DFT results

c-boron nitride, sulfur–sulfur complex (S_N–S_N), lowest-energy configuration for each charge state by DD-r2SCAN (remark: not checked against measurements) → minimum principal component of the elastic dipole tensor for q = 0 (positive = expansive) 48.8 eV, middle principal value of the elastic dipole tensor P_ij at q = 0 (positive = expands the crystal) 57.0 eV, highest principal component of the elastic dipole tensor, P_max (charge state 0, positive for expansion of the host) 60.1 eV
C11b MoSi₂ with Mn substituted on Si sites at the (103)[010] symmetric tilt grain boundary, area per solute atom of 0.99 nm² by r²SCAN (remark: not checked against measurements) → energy change on moving the solute from a substitutional site in bulk MoSi₂ to the most stable segregation site -1.44 eV